{"compound": "SiSe2 (silicon(IV) selenide)", "space_group": "#14", "method": "r²SCAN+rVV10", "remark": "doubtful: it includes the strain energy of another functional's geometry", "heat of formation [eV/atom]": -0.5, "experiment": "SiSe2 (phase not stated): formation enthalpy -177.6 kJ/mol, or -0.6136 eV/atom (single crystal, 298.15 K, fluorine combustion calorimetry)"}
{"compound": "BiTl5Se4", "space_group": "#12", "method": "r²SCAN", "calculated minimum direct band gap [eV]": 0.715}
{"compound": "ordered Ge0.6Si0.4", "space_group": "#15", "system": "In incorporated on the Ge sublattice (In_Ge) (site 1 of 3), sublattice concentration 1/18", "method": "HSE", "remark": "doubtful: it includes the strain energy of another functional's geometry", "ΔE_sub [eV]": 1.3}
{"compound": "AuCuLaGe2", "space_group": "#119", "system": "(100) surface plane, 4.3 Å thick layer", "method": "SevenNet-0 (machine-learned potential)", "surface formation energy [J m-2]": 0.8}